4H-SiC (space group P63mc), Si on C's site next to interstitial F, 4H polytype, charge +3, on the C site with 4 Si at 1.89 Å by DFT (r2SCAN) (remark: such values missed their lab check; the frozen core may make Si's shifts 10 to 20% too large) => ΔEB(Si 2p) w.r.t. perfect bulk (initial-state approx., 1 atom, 4.4 Å from defect center) 2.15 eV